Simulation summary

According to LAK with a full core hole on r²SCAN geometries, an O atom (neighbours Ga at 1.83 Å (which has 4 O), In at 2.10 Å (5 O), In at 2.30 Å (5 O)) in a-InGaZnO₄ cooled at a rate of 270 × 10¹² K/s (no defects, quench #3, broadening = 1 eV, energy calibrated to expt. ZnO peak) (remark: not checked against measurements; a learned potential made the glass) has a peak absorption cross section at the oxygen K edge (1st peak out of 3) of 0.84 Mb, an O K-edge XAS peak cross-section (peak 2 of 3) of 0.99 Mb and an O K-edge XAS peak height (absolute cross section, 3rd of 3 peaks) of 0.59 Mb.
At the r²SCAN on r²SCAN+rVV10 geometries level, the reaction Si-O + H2S → Si-SH + H-O of one molecule with one Si-O bond in a-SiO₂ (local geometry of one site selected for a low transition state: Si–O 1.63 Å, Si–O–Si 117°, 4 O nearest neighbours at the attacked Si, 2 Si at the leaving O) (remark: the same calculation in r2SCAN+rVV10 missed its lab check on reaction energies; a learned potential made the glass) shows a net reaction energy E_rxn (reference: molecule in vacuum and empty glass matrix, negative values favorable) of 0.92 eV.
At the r²SCAN+rVV10 level, SiCl₂ on clean monoclinic HfO₂(-111) (non-dissociative adsorption, θ = 0.76 nm⁻²) (remark: a bond of the surface opens) shows a shortest interfacial Cl-Hf bond, adsorbate Cl to substrate Hf of 3.06 Å, a shortest interfacial Si-O bond, adsorbate Si to substrate O of 1.58 Å and a largest Si-Cl bond length change, adsorbed minus free molecule of -0.050 Å.
At the RPBE//rev-vdW-DF2 level, the reaction Mo(N(CH3)2)* → Mo(CH3NCH2)* + H* on Mo(110) (remark: this method puts whole depositions too far uphill) shows a surface reaction energy ΔE, each adsorbate in its own cell of -0.54 eV.
At the harmonic transition-state theory on r²SCAN+rVV10//rev-vdW-DF2 level, the reaction Ru(cymene)(chd)* → Ru(cymene)* + chd* on Ru(0001) precovered with 5.0 H per nm² (1.59 nm² cell, chd: 1,3-cyclohexadiene, cymene: p-cymene) (remark: the same calculation in rev-vdW-DF2 missed its lab check on clean surfaces' barriers; the search may have missed a lower arrangement of the layer; the path may rise further; any barrier to entering the layer is left out; only an estimate, as no saddle converged; may be too fast, as any rise to the separated fragments isn't counted) shows a log10(reaction probability per collision from the gas) at 300 °C, site blocking by the layer ignored of 0.0.
According to rev-vdW-DF2 on r²SCAN+rVV10 geometries, the reaction Si-O + NH3 → Si-NH2 + H-O of one molecule with one Si-O bond in amorphous SiO2 with one OH group to six Si (modelled as Si36O75H6) (lowest found in a search over such bonds) (remark: barely checked against measurements; the glass is a bond-switching model; probably about 0.2 eV too low, to judge by coupled cluster on molecules) has a relative TS energy ΔE_TS (w.r.t. the gas-phase reactant and guest-free glass) of 0.30 eV.
At the r²SCAN+rVV10 level, the band of the Si-Si stretch of Si bonded to three C and Si (mixed with the motion of the slab's own bonds; one mode per cell) at the reacting site after the step SiMe3Cl → SiMe3* + Cl* on clean Si(100)-p(2×2) with buckled dimers (in-plane cell area of 1.2 nm²) (remark: the product may have lower forms) shows an average bond length for the stretching mode of 2.351 Å, a Cartesian interatomic force constant along the bond of 8.3 eV/Å² and a band composition (share of the assigned motion) of 50 %.
At the r2SCAN level, an O atom (bonded to 2 In and 2 Zn; 3.72 Å from the defect) at interstitial H (charge -1; as H on metal; nearest metals Zn at 1.6 Å, In at 1.9 Å, Zn at 2.7 Å, Zn at 2.8 Å and Zn at 2.8 Å) in amorphous InZnO_x (In/Zn = 1/2) (remark: not checked against measurements; a learned potential made the glass; the structure isn't a minimum in HSE06; usually not the lowest form at this charge; without the cell's charged background, about 0.2 eV higher per unit of positive charge; with the core hole its sign may differ) shows an O 1s binding energy shift in the initial-state approximation, relative to the O mean in the pristine film of -0.04 eV and an initial-state ΔBE(O 1s) vs. the same atom without the defect of 0.23 eV.
According to HSE06 (relaxed in HSE06), amorphous Ga₂O₃ containing an O_i defect (at a site where it relaxes in charge state 0 to a peroxide ion, with O–Ga bonds of 1.86 and 2.16 Å on one O and 1.90 and 2.16 Å on the other) (remark: a learned potential made the glass; not checked against measurements, and a related check on crystals missed; the RPA puts such levels lower in energy; one site in one model) has an E_CBM - E(0/2-) of 1.28 eV.